DFT results

With DFT (LDA), we obtain for rutile TiO2 with 1 Al for Ti and 1 Ta for Ti in 8 formula units (lowest arrangement found, (110) film at +2% biaxial strain, space group P1, the ideal rutile cell's axes a ≤ b, single domain at 0 K and fixed strain) (remark: the same calculation in r2SCAN+rVV10 missed its lab check; for one orientation of the dopants; the cell is polar, so this may be a frozen ferroelectric's response; undoped rutile TiO2 comes out much too soft) a minimum eigenvalue of the total (electronic + ionic) dielectric tensor of 161, an intermediate principal static dielectric constant of 220 and a highest principal value of the static permittivity tensor of 279.